First-principles data

| Crystal | Symmetry | Case | Method | Result |
|---|---|---|---|---|
| Sc$_{3}$RuAg$_{2}$ | P4/mmm | - | PET-OMAD-S (machine-learned potential) | lowest optical phonon at the zone centre (negative if imaginary) 78.20 cm⁻¹ |
| ordered Ge$_{0.75}$Si$_{0.25}$ | Pmmn | neutral Ge vacancy (next to 3 Ge and 1 Si), 32 atoms per supercell | r²SCAN | calculated gap between filled and empty levels 0.000 eV |
| ordered Cd$_{0.75}$Zn$_{0.25}$S$_{0.75}$Te$_{0.25}$ | P1 | neutral Te vacancy (next to 2 Cd and 2 Zn), 32 atoms per supercell | HISS | calculated widest gap near the Fermi level 2.144 eV; calculated gap between filled and empty levels 2.144 eV |
| CaH$_{4}$SeO$_{6}$ | C2/c | neutral O vacancy (next to 2 H), relative to the pure elements, supercell of 24 atoms | optB88-vdW | defect formation energy 3.57 eV |